Simulation summary

1. Cu2GeLaSi (#107), In_Si defect, 1 in 5: DFT (PBEsol) substitution energy E_sub 0.94 eV
2. BaNb4O6 (#65), P_O defect (4-fold site), 1 in 18: HSE06 hybrid DFT (remark: doubtful: it includes the strain energy of another functional's geometry) substitution energy E_sub 6.51 eV
3. Al2BiPd9 (#123), Ag_Pd defect (site 1 of 4), 1 in 36: DFT (PBEsol) substitution energy E_sub 0.65 eV
4. CaO4Ti2 (#63), Se_O defect (next to 2 Ca and 3 Ti), 1 in 24: SOGGA (remark: doubtful: it includes the strain energy of another functional's geometry) substitution energy E_sub 6.04 eV
5. CaGeSr (#157), Zr_Sr defect, 1 in 9: HSE06 hybrid DFT substitution energy E_sub 1.74 eV
6. K2PbZrSe4 (P2/m), Ag substituting for K (site 1 of 2), 1 in 8: r2SCAN meta-GGA substitution energy E_sub 2.85 eV
7. wurtzite magnesium selenide (#186), Si_Se defect, 1 in 36: SOGGA (remark: doubtful: it includes the strain energy of another functional's geometry) substitution energy E_sub 5.29 eV
8. I4InRb2Tl (#10), Br_I defect (next to 2 In, 3 Rb and 1 Tl), 1 in 16: PET-OMat-S (machine-learned potential) substitution energy E_sub -0.43 eV
9. ordered In0.8Al0.2P0.8Sb0.2 (#119), Se_P defect (next to 4 In), 1 in 12: DFT (PBEsol) substitution energy E_sub 0.21 eV
10. InLaZn (#186), Sn_In defect, 1 in 8: vdW-DF2 (remark: doubtful: it includes the strain energy of another functional's geometry) substitution energy E_sub -0.21 eV
11. Cu2O3Sr (#59), As_O defect (6-fold site), 1 in 24: DFT (PBEsol) substitution energy E_sub 5.49 eV
12. BCuSSe (#24), Ga_B defect, 1 in 10: r2SCAN meta-GGA substitution energy E_sub -0.87 eV
13. F2H2Sn (#4), Ga_Sn defect, 1 in 6: DFT-LDA (remark: doubtful: it includes the strain energy of another functional's geometry) substitution energy E_sub 0.92 eV
14. NiAs-type titanium monoselenide, Cu_Ti defect, 1 in 18: HSE06 hybrid DFT (remark: doubtful: it includes the strain energy of another functional's geometry) substitution energy E_sub 1.96 eV
15. BPd6Y2 (#225), Zn_Pd defect, 1 in 24: DFT (PBEsol) substitution energy E_sub 1.39 eV
16. mercuric selenide (#136), Li_Hg defect, 1 in 16: MS1 (remark: doubtful: it includes the strain energy of another functional's geometry) substitution energy E_sub -1.03 eV
17. Cu3Au-type Ni3Sn, As_Sn defect, 1 in 8: DFT (PBEsol) substitution energy E_sub 0.08 eV
18. GeS3Sc6Se2 (#12), Hf_Sc defect (site 2 of 2), 1 in 18: DFT (PBEsol) substitution energy E_sub 1.21 eV
19. CdMg3S6Zn2 (#8), Bi_Mg defect (site 1 of 3), 1 in 9: r2SCAN meta-GGA substitution energy E_sub 4.37 eV
20. AlLu2O6Sc (#146), Pb_Sc defect, 1 in 4: r²SCAN+rVV10 substitution energy E_sub 8.05 eV
21. Heusler Co2MnSi, Pd_Si defect, 1 in 8: MACE-MPA-0 (machine-learned potential) substitution energy E_sub 2.29 eV
22. γ-Ba4O9Ta2 (#176), In_Ta defect, 1 in 4: HSE06 hybrid DFT (remark: doubtful: it includes the strain energy of another functional's geometry) substitution energy E_sub 10.33 eV
23. ordered In0.5Ga0.125Al0.375N (#6), Sc_In defect (site 2 of 4), 1 in 8: SevenNet-0 (machine-learned potential) substitution energy E_sub -3.50 eV
24. ordered SnS1.5Se0.25Te0.25 (#156), Sb_Sn defect (site 4 of 4), 1 in 16: HSE06+D3(BJ) substitution energy E_sub 1.31 eV